DFT results

Within DFT-r2SCAN, gallium oxide [#12] (β-Ga2O3 structure, b < c < a, β = 104°, uniaxial tensile stress along [10$\bar{1}$]) (remark: past the first instability in r2SCAN) is found to have a min. Ga-O distance at max. stress (neighbors defined at zero strain) of 1.85 Å and a maximum Ga–O bond length at peak stress (bonds as defined in the unstrained crystal) of 2.28 Å.